First-principles data

[LDA] SnGe₄Si (Pm), neutral Si-on-Ge antisite (site 2 of 8), 24-atom host supercell: density of electronic states g(E) within roughly 0.4 eV on either side of the Fermi level = 0.078 states/eV per atom
[r²SCAN] LaLuSc₂Se₆ (P3m1), neutral La-on-Sc antisite (site 2 of 2), 30-atom host supercell: computed largest energy gap near the Fermi level = 1.225 eV, computed ε(lowest unoccupied) − ε(highest occupied) = 1.225 eV
[HSE06] HfFeIn₅ (Pmmm), neutral vacant Hf site, pure-element reservoirs, 28-atom supercell (remark: doubtful: it includes the strain energy of another functional's geometry): defect formation enthalpy ΔHf = -0.06 eV
[r²SCAN] Sr₃As₂ (Immm), (100) facet, thickness t = 11.4 Å: mean distance to the closest neighbouring atom = 3.008 Å, z_max − z_min of the slab's atomic positions = 9.339 Å, shortest interatomic distance = 2.879 Å
[PBEsol+U] perovskite MnTiO₃, (100) facet, thickness t = 10.6 Å (remark: not the ground state): magnetic moment = 1.00 μB/atom
[PBEsol+DMFT] Sr₂Ti₂As₂OF₂ (I4/mmm), (100) facet, thickness t = 6.0 Å: largest lasting magnetic moment of any d shell in the paramagnetic regime = 0.427 Bohr magnetons, max. d-shell μ_inst = 1.534 Bohr magnetons, m*/m_band = 1.311
[r²SCAN] NiGaSn (F-43m), neutral Ni vacancy, 24-atom cell: density of electronic states g(E) within roughly 0.4 eV on either side of the Fermi level = 0.354 states/eV per atom
[MACE-MPA-0 (machine-learned potential)] Mg₈Pt₂Ni (C2/m): bulk modulus B0 = 56 GPa
[r²SCAN] ZrNi₄In (F4̄3m), Ga dopant on an In site, 1 out of 4: substitution energy E_sub = -0.17 eV
[PBEsol] Ir₂MnTe₆ (C2/m), (010) facet, thickness t = 5.9 Å: density of electronic states g(E) within roughly 0.2 eV on either side of the Fermi level = 0.547 states/eV per atom, spin polarization around the Fermi energy = -10.30 %, maximum atom-resolved spin moment = 3.462 Bohr magnetons
[PBEsol] MgRhPdZn (F4̄3m), (110) facet, thickness t = 4.3 Å: density of electronic states g(E) within roughly 0.2 eV on either side of the Fermi level = 0.594 states/eV per atom
[PBEsol] WMn₄Ru (F4̄3m), Mo dopant on a W site, 1 out of 4: substitution energy E_sub = 0.05 eV
[MACE-MPA-0 (machine-learned potential)] Hf₆CN₅ (P2/m), neutral O interstitial, pure-element reservoirs, 24-atom supercell: defect formation enthalpy ΔHf = -0.24 eV
[HSE12s] SbAlTe3 (P21/m), (010) surface, 8.1 Å film: EA = 4.04 eV
[r²SCAN+D3(BJ)] NiI3 (R-3), sheet, 2 layers: cleavage energy Ecl = 0.24 J m-2
[PBEsol+SOC] Mg₂CrCo₃S₈ (R3̄m), neutral S-on-Mg antisite, 28-atom host supercell (remark: not the ground state; doubtful: the moment doesn't fit the electron count, so bands are partly filled on this k-mesh): net magnetic moment of the simulation cell (spin only) = 6.13 Bohr magnetons, maximum atom-resolved spin moment = 2.759 Bohr magnetons, maximum absolute site-resolved orbital moment m_orb = 0.022 Bohr magnetons
[HSE06] tetragonal KNbO₃, Sb dopant on a Nb site, 12.5% Sb substitution (remark: doubtful: the cells may differ in a second way, such as a distortion that only some of them made, so their differences needn't come from the stated change): a-axis lattice constant = 3.993 Å, length of lattice vector c = 4.014 Å, mean distance between the dopant and its 6 nearest neighbours = 1.999 Å, lattice volume change on a per-atom basis = -1.255 %
[PET-OMat-S (machine-learned potential)] Mg2Pd2Ag9Au3 (Amm2): heat of formation = -0.20 eV/atom
[HISS] Cr (Pm-3n): density of electronic states g(E) within roughly 0.4 eV on either side of the Fermi level = 0.361 states/eV per atom
[HSE06] Y₂NiF₈ (C2/m): computed largest energy gap near the Fermi level = 6.249 eV, computed ε(lowest unoccupied) − ε(highest occupied) = 6.249 eV, maximum atom-resolved spin moment = 1.793 Bohr magnetons
[r²SCAN] Zn₅NiSe₈ (F4̄3m): heat of formation = -0.33 eV/atom
[HSE06] Sr₂InSn (P2₁/m) (remark: doubtful: it includes the strain energy of another functional's geometry): heat of formation = -0.62 eV/atom
[PBEsol] ZrSi₂O₆ (C2/c), (001) facet, thickness t = 5.1 Å: surface energy σ = 1.52 J m-2
[rev-vdW-DF2] LuCuAs₂ (P4/nmm): density of electronic states g(E) within roughly 0.2 eV on either side of the Fermi level = 0.210 states/eV per atom